VFeIrPt [No. 47] by r2SCAN -> compression modulus 238 GPa